Simulation summary

r2SCAN run on Ruddlesden–Popper TiLaNaO4, (102) surface, Na-terminated, with O beneath finished: perpendicular relaxation of the outermost sodium atoms away from the slab's central plane = -0.36 Å
r²SCAN+rVV10 run on MnTe2S6 (space group C2/m), (20-1) surface, terminated by 2 S, with S beneath, from the bulk band edges finished: EA = 5.51 eV
r²SCAN with HSE06 band edges run on Mg3HgS4 (space group P-43m), Mg vacancy (remark: further charges may be stable) finished: unpaired electron count at charge +4 = 0.00, unpaired electron count at charge +2 = 0.00, unpaired electron count at charge 0 = 0.00, unpaired electron count at charge -1 = 1, unpaired electron count at charge -2 = 0.00
r2SCAN run on cesium lithium titanium oxide Cs3LiTi7O16 (space group P1), hole trapped by its own lattice distortion finished: trapping energy E_trap = 0.66 eV, trap level above the valence band edge = 2.02 eV, distortion energy E_dist = 1.36 eV
HSE06 run on AlTa0.25Nb0.75O4 (space group C2/m), random substitutional alloy finished: calculated band gap including spin-orbit coupling = 5.19 eV, calculated smallest direct band-gap energy Eg,dir = 5.46 eV, calculated band-gap bowing = 0.52 eV
r²SCAN+rVV10 with HSE06 band edges run on ZnIn2Te3Se (space group P1), F on Se's site, in the growth that favours it most finished: E_form (EF at midgap) = 1.41 eV
r²SCAN+rVV10 with HSE06 band edges run on KLaS2 (space group R-3m), Ba on K's site, in the growth that favours it most finished: formation energy at the VBM for charge state +1 = -2.78 eV, formation energy at the VBM for charge state 0 = 0.63 eV
HSE06 run on CuAu-I ordered InGaAs2 (space group P-4m2), Si on In's site next to Sn on In's site, an ordered alloy (remark: shallow levels aren't counted) finished: most favorable charge state for all EF from VBM to CBM = 2 e
r2SCAN run on cubic Laves phase Cu2Mg, single Cu ↔ Mg site swap, charge: 0 finished: swap energy ΔE_swap for two nearby atoms = 1.23 eV
HSE06 run on SiC, interstitial B diffusion, 3C, +3 charge state (remark: this method missed its lab check) finished: activation energy for 3D migration = 3.09 eV
r2SCAN run on europium rhodium boride Eu2Rh5B4 (space group Fmmm), (111) surface, terminated by a half-occupied layer of Rh, with Eu beneath finished: vacuum work function = 3.16 eV
r2SCAN run on Th3N4 (space group R-3m), (10-11) surface, ending in N over Th finished: γ_surf = 1.49 J/m2